We ran PBEsol on PtAgF6 [R-3] (+3% uniaxial strain along [1-100]) and found that its density of states within about 0.2 eV of the Fermi level is 0.975 states/eV per atom, its energy relative to the unstrained cell is 0.262 meV/atom and its uniaxial stress, positive in tension is 0.539 GPa.
We ran HSE06 on In$_{7}$GaP$_{2}$As$_{6}$ [No. 25] (+2% equibiaxial strain in (001), other strain components zero) and found that its calculated band gap is 0.39 eV.
When MgPt$_{4}$Zn$_{3}$ [No. 139] (+2.4% equibiaxial strain in (100)) is calculated with PET-OMAD-S (machine-learned potential), the volume is 14.5 Å³ per atom.
We ran PET-OMAD-S (machine-learned potential) on Ca$_{2}$PdCuP$_{2}$ [No. 187] (remark: without LO-TO splitting) and found that its highest zone-center phonon frequency is 360 cm⁻¹.
When Hf$_{3}$Mn$_{4}$Al [No. 166] is calculated with LDA, the net magnetic moment is 0.60 μB per atom.
We ran HSE06 on Y$_{2}$Ag$_{2}$Cd$_{3}$ [No. 12] and found that its density of states within about 0.2 eV of the Fermi level is 0.544 states/eV per atom.
When YAgO$_{2}$ [No. 194] is calculated with PBEsol, the mean electron effective mass is 0.60 electron masses.
We ran PBEsol+DMFT on MnCuCoAl [No. 216] and found that its largest lasting moment of a d shell in the paramagnet is 3.341 μB and its largest instantaneous moment of a d shell is 3.530 μB.
When V$_{4}$Cr [No. 166] (-2% axial strain in the [0001] direction) is calculated with PBEsol, the density of states within about 0.2 eV of the Fermi level is 1.445 states/eV per atom, the energy relative to the unstrained cell is 2.111 meV/atom and the uniaxial stress, positive in tension is -2.215 GPa.
When CdFeC$_{2}$O$_{6}$ [No. 148] is calculated with SevenNet-0 (machine-learned potential), the lowest optical phonon at the zone centre (negative if imaginary) is 113.3 cm⁻¹.
We ran LAK on TiSiGe [No. 43] (+1% axial strain in the [100] direction) and found that its density of states within about 0.2 eV of the Fermi level is 0.332 states/eV per atom.
When ScLu$_{5}$N$_{6}$ [No. 12] is calculated with PBEsol, the lowest optical phonon at the zone centre (negative if imaginary) is 112.5 cm⁻¹.